LAK with a full core hole on r²SCAN geometries run on amorphous In-Ga-Zn-O (In:Ga:Zn = 2:1:1), O atom (of those within 4 Å) whose 1s level changes most at an O vacancy (charge 0) (remark: such values missed their lab check; a learned potential made the glass; some sites may ionize in a larger cell; some sites include a lasting rearrangement of the glass) finished: ΔE_onset at the O K absorption edge (same atom, with defect minus without), mean over the 3 sites with 3 In + 1 Zn coordination = -0.05 eV, per-atom defect-induced shift of the O K-edge onset, averaged over the 3 O sites coordinated by 4 In = -0.18 eV, shift of the O K-edge absorption onset relative to the same atom without the defect, mean over the 3 sites bonded to 1 In, 1 Ga and 2 Zn = -0.22 eV, mean O K-edge XAS centroid shift over 33 sites, relative to the same atom in the defect-free structure = -0.03 eV, first-moment (centroid) shift ΔE of the O K-edge absorption versus the same atom in the defect-free host, lowest of 33 sites = -0.50 eV, ΔE_centroid (O K-edge XAS, same atom with defect minus without, max over 33 sites) = 0.52 eV
LAK with a full core hole on r²SCAN geometries run on amorphous In-Ga-Zn oxide (In:Ga:Zn = 1:4:1), O atom (neighbours Ga at 1.85 Å (which has 4 O), Ga at 1.87 Å (4 O), In at 2.28 Å (6 O); 2.49 Å from the defect) at an O vacancy (charge 0; the missing O was bonded to 2 Ga and 1 Zn; nearest metals Ga at 1.6 Å, Zn at 1.7 Å, Ga at 2.2 Å, Ga at 2.6 Å and In at 3.3 Å) (remark: such values missed their lab check; a learned potential made the glass) finished: O K-edge XAS onset shift vs. the same atom in the defect-free structure = -0.29 eV, O K-edge absorption centroid shift relative to the same atom without the defect = -0.21 eV
r²SCAN with half a core hole run on amorphous InGaO_x (In/Ga = 1/2), O atom (neighbours Ga at 1.88 Å (which has 5 O), Ga at 2.08 Å (5 O), In at 2.17 Å (5 O), In at 2.34 Å (5 O); 1.56 Å from the defect) at an O vacancy (charge +2; the missing O was bonded to 2 In and 1 Ga; nearest metals Ga at 2.0 Å, In at 2.1 Å, In at 2.5 Å, In at 3.0 Å and In at 3.2 Å) (remark: such values missed their lab check; a learned potential made the glass) finished: O K-edge XAS onset shift vs. the same atom in the defect-free structure = 0.24 eV, O K-edge absorption centroid shift relative to the same atom without the defect = -0.07 eV
LAK with a full core hole on r²SCAN geometries run on amorphous InGaZnO4 of low density (4.75 g/cm³), O atom (neighbours Zn at 1.89 Å (which has 3 O), Zn at 1.96 Å (4 O), Zn at 2.00 Å (4 O), Zn at 2.04 Å (4 O); 2.74 Å from the defect) at an O vacancy (charge +2; the missing O was bonded to 1 In and 3 Zn; nearest metals Zn at 2.0 Å, Zn at 2.5 Å, In at 2.5 Å, Zn at 2.9 Å and Zn at 3.2 Å) (remark: such values missed their lab check; a learned potential made the glass) finished: O K-edge XAS onset shift vs. the same atom in the defect-free structure = -0.07 eV, O K-edge absorption centroid shift relative to the same atom without the defect = -0.13 eV
r²SCAN with a full core hole run on amorphous Ga-Zn oxide (Ga:Zn = 1:5), O atom (of a hydroxyl; neighbours Zn at 2.01 Å (which has 4 O), Zn at 2.06 Å (4 O), Zn at 2.10 Å (4 O); H at 0.968 Å; 0.97 Å from the defect) at interstitial H (charge +1; as a hydroxyl; nearest metals Zn at 2.6 Å, Zn at 2.6 Å, Zn at 2.7 Å, Zn at 3.1 Å and Ga at 3.4 Å) (remark: such values missed their lab check; a learned potential made the glass; includes a lasting rearrangement of the glass) finished: O K-edge XAS onset shift vs. the same atom in the defect-free structure = 1.86 eV, O K-edge absorption centroid shift relative to the same atom without the defect = 0.65 eV
LAK with a full core hole on r²SCAN geometries run on amorphous InZnO_x (In/Zn = 5/1), O atom (of those within 4 Å) whose 1s level changes most at an O vacancy (charge +2) (remark: such values missed their lab check; a learned potential made the glass; some sites aren't minima in HSE06; some sites include a lasting rearrangement of the glass) finished: O K-edge absorption onset shift relative to the same atom without the defect, maximum over 34 sites = 0.42 eV, SD (1σ) of the shift in O K-edge XANES onset energy over 34 sites = 0.42 eV, ΔE_onset at the O K absorption edge (same atom, with defect minus without), mean over the 4 sites with 2 In + 1 Zn coordination = -0.35 eV, per-atom defect-induced shift of the O K-edge onset, averaged over the 7 O sites coordinated by 3 In = -0.73 eV, ΔE_onset at the O K absorption edge (same atom, with defect minus without), mean over the 8 sites with 3 In + 1 Zn coordination = -0.14 eV, per-atom defect-induced shift of the O K-edge onset, averaged over the 13 O sites coordinated by 4 In = -0.11 eV
LAK with a full core hole on r²SCAN geometries run on amorphous In-Ga-Zn oxide (In:Ga:Zn = 1:1:4), hydroxyl's O at interstitial H (charge +1) (remark: such values missed their lab check; a learned potential made the glass; most sites include a lasting rearrangement of the glass) finished: ΔE_onset at the O K absorption edge (same atom, with defect minus without), mean over the 4 sites with 1 Ga + 2 Zn coordination = 1.88 eV, ΔE_onset at the O K absorption edge (same atom, with defect minus without), mean over the 6 sites with 1 In + 2 Zn coordination = 1.98 eV, per-atom defect-induced shift of the O K-edge onset, averaged over the 5 O sites coordinated by 3 Zn = 1.88 eV, mean O K-edge XAS centroid shift over 23 sites, relative to the same atom in the defect-free structure = 0.95 eV, first-moment (centroid) shift ΔE of the O K-edge absorption versus the same atom in the defect-free host, lowest of 23 sites = 0.46 eV, ΔE_centroid (O K-edge XAS, same atom with defect minus without, max over 23 sites) = 1.51 eV
r²SCAN with a full core hole run on amorphous In-Zn oxide (In:Zn = 2:1), O atom (neighbours In at 2.17 Å (which has 6 O), In at 2.20 Å (3 O), In at 2.23 Å (6 O), In at 2.34 Å (6 O); 3.5 Å from the defect) at an O vacancy (charge 0; the missing O was bonded to 3 In; nearest metals In at 1.7 Å, In at 1.8 Å, In at 2.8 Å, In at 3.3 Å and In at 3.7 Å) (remark: such values missed their lab check; a learned potential made the glass) finished: O K-edge XAS onset shift vs. the same atom in the defect-free structure = -0.47 eV, O K-edge absorption centroid shift relative to the same atom without the defect = -0.22 eV
r²SCAN with a full core hole run on amorphous In-Ga-Zn oxide (In:Ga:Zn = 4:1:1), O atom (neighbours In at 2.03 Å (which has 4 O), Zn at 2.07 Å (5 O), In at 2.08 Å (5 O); 2.81 Å from the defect) at an O vacancy (charge 0; the missing O was bonded to 4 In; nearest metals In at 2.0 Å, In at 2.1 Å, In at 2.5 Å, In at 2.7 Å and Ga at 3.4 Å) (remark: such values missed their lab check; a learned potential made the glass) finished: O K-edge XAS onset shift vs. the same atom in the defect-free structure = -0.52 eV, O K-edge absorption centroid shift relative to the same atom without the defect = -0.05 eV
LAK with a full core hole on r²SCAN geometries run on amorphous In-Ga-Zn-O (In:Ga:Zn = 5:1:6), O atom (of a hydroxyl; neighbours Zn at 1.98 Å (which has 4 O), Zn at 2.00 Å (4 O), In at 2.20 Å (5 O); H at 1.007 Å; 1.01 Å from the defect) at interstitial H (charge +1; as a hydroxyl; nearest metals Zn at 2.4 Å, Zn at 2.4 Å, In at 2.6 Å, Ga at 2.7 Å and In at 2.9 Å) (remark: such values missed their lab check; a learned potential made the glass) finished: O K-edge XAS onset shift vs. the same atom in the defect-free structure = 2.29 eV, O K-edge absorption centroid shift relative to the same atom without the defect = 1.08 eV
r²SCAN with a full core hole run on amorphous In-Ga-Zn-O (In:Ga:Zn = 2:3:1), O atom (neighbours Ga at 1.92 Å (which has 4 O), Ga at 1.99 Å (5 O), In at 2.29 Å (5 O), In at 2.49 Å (5 O); 2.53 Å from the defect) at an O vacancy (charge +2; the missing O was bonded to 2 In and 2 Ga; nearest metals Ga at 2.1 Å, In at 2.3 Å, Ga at 2.4 Å, In at 2.7 Å and Ga at 3.3 Å) (remark: such values missed their lab check; a learned potential made the glass) finished: O K-edge XAS onset shift vs. the same atom in the defect-free structure = 0.19 eV, O K-edge absorption centroid shift relative to the same atom without the defect = -0.23 eV
LAK with a full core hole on r²SCAN geometries run on amorphous GaZnO_x (Ga/Zn = 5/1), O atom (of those within 4 Å) whose 1s level changes most at an O vacancy (charge 0) (remark: such values missed their lab check; a learned potential made the glass; some sites include a lasting rearrangement of the glass) finished: O K-edge absorption onset shift relative to the same atom without the defect, maximum over 32 sites = 0.27 eV, SD (1σ) of the shift in O K-edge XANES onset energy over 32 sites = 0.38 eV, per-atom defect-induced shift of the O K-edge onset, averaged over the 3 O sites coordinated by 2 Ga = -1.11 eV, ΔE_onset at the O K absorption edge (same atom, with defect minus without), mean over the 14 sites with 2 Ga + 1 Zn coordination = -0.38 eV, per-atom defect-induced shift of the O K-edge onset, averaged over the 7 O sites coordinated by 3 Ga = -0.32 eV, ΔE_onset at the O K absorption edge (same atom, with defect minus without), mean over the 3 sites with 3 Ga + 1 Zn coordination = -0.20 eV
LAK with a full core hole on r²SCAN geometries run on amorphous In-Ga-Zn-O (In:Ga:Zn = 1:3:2), O atom (of those within 4 Å) whose 1s level changes most at an O vacancy (charge +2) (remark: such values missed their lab check; a learned potential made the glass; some sites include a lasting rearrangement of the glass) finished: ΔE_onset at the O K absorption edge (same atom, with defect minus without), mean over the 5 sites with 1 In + 2 Ga coordination = -0.30 eV, shift of the O K-edge absorption onset relative to the same atom without the defect, mean over the 6 sites bonded to 1 In, 2 Ga and 1 Zn = 0.20 eV, shift of the O K-edge absorption onset relative to the same atom without the defect, mean over the 3 sites bonded to 1 In, 1 Ga and 1 Zn = -0.70 eV, shift of the O K-edge absorption onset relative to the same atom without the defect, mean over the 3 sites bonded to 1 In, 1 Ga and 2 Zn = -0.03 eV
r²SCAN with half a core hole run on amorphous In-Ga-Zn oxide (In:Ga:Zn = 3:2:1), O atom (neighbours Zn at 1.86 Å (which has 4 O), In at 2.07 Å (5 O), In at 2.09 Å (5 O); 1.98 Å from the defect) at an O vacancy (charge +2; the missing O was bonded to 2 In, 1 Ga and 1 Zn; nearest metals In at 2.5 Å, Zn at 2.5 Å, In at 2.6 Å, Ga at 3.1 Å and Ga at 3.1 Å) (remark: such values missed their lab check; a learned potential made the glass) finished: O K-edge XAS onset shift vs. the same atom in the defect-free structure = -0.21 eV, O K-edge absorption centroid shift relative to the same atom without the defect = -0.01 eV
r²SCAN with a full core hole run on amorphous In-Ga-Zn-O (In:Ga:Zn = 2:1:3), O atom (of a hydroxyl; neighbours Ga at 1.91 Å (which has 4 O), Zn at 2.23 Å (5 O), In at 2.30 Å (6 O); H at 1.012 Å; 1.01 Å from the defect) at interstitial H (charge +1; as a hydroxyl; nearest metals Ga at 2.2 Å, Zn at 2.4 Å, Zn at 2.6 Å, Ga at 2.9 Å and In at 2.9 Å) (remark: such values missed their lab check; a learned potential made the glass) finished: O K-edge XAS onset shift vs. the same atom in the defect-free structure = 1.72 eV, O K-edge absorption centroid shift relative to the same atom without the defect = 0.82 eV
r²SCAN with half a core hole run on amorphous Ga-Zn oxide (Ga:Zn = 1:1), O atom (neighbours Ga at 1.93 Å (which has 4 O), Ga at 1.94 Å (4 O), Ga at 1.97 Å (4 O), Zn at 2.20 Å (4 O); 1.89 Å from the defect) at an O vacancy (charge +2; the missing O was bonded to 2 Ga and 1 Zn; nearest metals Ga at 1.7 Å, Ga at 2.0 Å, Zn at 2.3 Å, Ga at 2.6 Å and Ga at 2.7 Å) (remark: such values missed their lab check; a learned potential made the glass) finished: O K-edge XAS onset shift vs. the same atom in the defect-free structure = 0.11 eV, O K-edge absorption centroid shift relative to the same atom without the defect = -0.48 eV
r²SCAN with a full core hole run on amorphous InGaO_x (In/Ga = 1/5), O atom (neighbours Ga at 1.83 Å (which has 4 O), Ga at 2.01 Å (5 O), In at 2.24 Å (5 O); 3.27 Å from the defect) at an O vacancy (charge 0; the missing O was bonded to 2 In and 2 Ga; nearest metals In at 2.0 Å, In at 2.0 Å, Ga at 2.1 Å, Ga at 2.5 Å and Ga at 3.1 Å) (remark: such values missed their lab check; a learned potential made the glass) finished: O K-edge XAS onset shift vs. the same atom in the defect-free structure = -0.47 eV, O K-edge absorption centroid shift relative to the same atom without the defect = 0.14 eV
LAK with a full core hole on r²SCAN geometries run on amorphous InGaO_x (In/Ga = 2/1), O atom (of those within 4 Å) whose 1s level changes most at an O vacancy (charge +2) (remark: such values missed their lab check; a learned potential made the glass; some sites aren't minima in HSE06; some sites include a lasting rearrangement of the glass) finished: average defect-induced shift in the oxygen K-edge absorption onset over 35 sites, each referenced to the same atom without the defect = -0.15 eV, shift in the O K-edge onset energy relative to the same atom in the defect-free structure, lowest value among 35 sites = -1.04 eV, O K-edge absorption onset shift relative to the same atom without the defect, maximum over 35 sites = 0.69 eV, SD (1σ) of the shift in O K-edge XANES onset energy over 35 sites = 0.46 eV, ΔE_onset at the O K absorption edge (same atom, with defect minus without), mean over the 11 sites with 2 In + 1 Ga coordination = -0.30 eV, ΔE_onset at the O K absorption edge (same atom, with defect minus without), mean over the 7 sites with 2 In + 2 Ga coordination = -0.09 eV
r²SCAN with half a core hole run on amorphous In-Ga oxide (In:Ga = 3:1), O atom (neighbours In at 2.11 Å (which has 5 O), In at 2.14 Å (5 O), In at 2.25 Å (5 O), In at 2.55 Å (5 O); 2.35 Å from the defect) at an O vacancy (charge +2; the missing O was bonded to 3 In; nearest metals In at 2.2 Å, In at 2.3 Å, In at 2.4 Å, Ga at 3.6 Å and Ga at 3.8 Å) (remark: such values missed their lab check; a learned potential made the glass; includes a lasting rearrangement of the glass) finished: O K-edge XAS onset shift vs. the same atom in the defect-free structure = -0.06 eV, O K-edge absorption centroid shift relative to the same atom without the defect = -0.21 eV
r²SCAN with half a core hole run on amorphous In-Ga-Zn oxide (In:Ga:Zn = 2:1:2), hydroxyl's O at interstitial H (charge +1) (remark: such values missed their lab check; a learned potential made the glass; some sites aren't minima in HSE06; some sites include a lasting rearrangement of the glass) finished: ΔE_onset at the O K absorption edge (same atom, with defect minus without), mean over the 6 sites with 2 In + 1 Zn coordination = 2.06 eV, ΔE_onset at the O K absorption edge (same atom, with defect minus without), mean over the 4 sites with 1 In + 1 Zn coordination = 1.72 eV, ΔE_onset at the O K absorption edge (same atom, with defect minus without), mean over the 4 sites with 1 In + 2 Zn coordination = 2.25 eV, mean O K-edge XAS centroid shift over 28 sites, relative to the same atom in the defect-free structure = 1.48 eV, first-moment (centroid) shift ΔE of the O K-edge absorption versus the same atom in the defect-free host, lowest of 28 sites = 0.99 eV, ΔE_centroid (O K-edge XAS, same atom with defect minus without, max over 28 sites) = 2.06 eV
LAK with a full core hole on r²SCAN geometries run on amorphous In-Ga-Zn oxide (In:Ga:Zn = 3:1:1), O atom (neighbours Ga at 1.85 Å (which has 4 O), Ga at 1.87 Å (4 O), In at 2.12 Å (5 O); 2.42 Å from the defect) at an O vacancy (charge +2; the missing O was bonded to 2 In and 1 Ga; nearest metals Ga at 2.1 Å, In at 2.2 Å, In at 2.3 Å, In at 3.2 Å and Zn at 3.3 Å) (remark: such values missed their lab check; a learned potential made the glass; includes a lasting rearrangement of the glass) finished: O K-edge XAS onset shift vs. the same atom in the defect-free structure = 0.22 eV, O K-edge absorption centroid shift relative to the same atom without the defect = -0.11 eV
r²SCAN with a full core hole run on amorphous In-Ga-Zn-O (In:Ga:Zn = 10:1:1), O atom (neighbours Ga at 1.81 Å (which has 4 O), Zn at 1.88 Å (4 O), In at 2.15 Å (5 O); 3.6 Å from the defect) at an O vacancy (charge 0; the missing O was bonded to 2 In and 1 Ga; nearest metals In at 1.7 Å, Ga at 1.8 Å, In at 2.6 Å, Zn at 3.7 Å and Ga at 3.8 Å) (remark: such values missed their lab check; a learned potential made the glass) finished: O K-edge XAS onset shift vs. the same atom in the defect-free structure = 0.10 eV, O K-edge absorption centroid shift relative to the same atom without the defect = 0.12 eV
r²SCAN with a full core hole run on amorphous GaZnO_x (Ga/Zn = 1/2), O atom (neighbours Ga at 1.93 Å (which has 4 O), Zn at 1.95 Å (4 O), Zn at 2.00 Å (4 O), Zn at 2.11 Å (5 O); 1.43 Å from the defect) at an O vacancy (charge +2; the missing O was bonded to 1 Ga and 3 Zn; nearest metals Ga at 1.8 Å, Zn at 2.2 Å, Zn at 2.3 Å, Zn at 2.3 Å and Zn at 3.1 Å) (remark: such values missed their lab check; a learned potential made the glass) finished: O K-edge XAS onset shift vs. the same atom in the defect-free structure = 0.26 eV, O K-edge absorption centroid shift relative to the same atom without the defect = -0.27 eV
r²SCAN with half a core hole run on amorphous Ga-Zn oxide (Ga:Zn = 2:1), O atom (of a hydroxyl; neighbours Ga at 1.89 Å (which has 5 O), Zn at 1.95 Å (4 O); H at 0.968 Å; 0.97 Å from the defect) at interstitial H (charge +1; as a hydroxyl; nearest metals Zn at 2.4 Å, Ga at 2.4 Å, Ga at 2.6 Å, Zn at 2.6 Å and Ga at 2.8 Å) (remark: such values missed their lab check; a learned potential made the glass; includes a lasting rearrangement of the glass) finished: O K-edge XAS onset shift vs. the same atom in the defect-free structure = 2.30 eV, O K-edge absorption centroid shift relative to the same atom without the defect = 1.22 eV